Calculations on the reaction O-H* + AlMe3 → O-AlMe2* + CH4 (first ligand exchange) on OH-terminated amorphous SiO2 (4.1 OH nm⁻²) (A_cell = 1.45 nm²) with HSE06-D3(BJ)//r²SCAN+rVV10 with a ωB97M-V cluster correction (remark: r2SCAN+rVV10 missed its lab check on barriers; one patch of a glass that a learned potential made) yield an activation energy from the adsorbed state of 0.31 eV, an ETS relative to the separated reactants of -0.80 eV and a ΔE‡_rev (adsorbed products → TS) of 1.78 eV.

Calculations on the reaction Si-H* + Ir(acac)3 → Si-Ir(acac)2* + Hacac (ligand exchange on a hydrogen-ended surface) on Si(100)-(2×1), with one H on each dimer atom (1.18 nm² cell) with r²SCAN+rVV10 (remark: not checked against measurements; crowded by its periodic images) yield an activation energy from the adsorbed state of 1.87 eV, a ΔE‡_rev (adsorbed products) of 1.48 eV and an overall activation energy, largest rise from any state to a later one, with desorption included of 1.87 eV.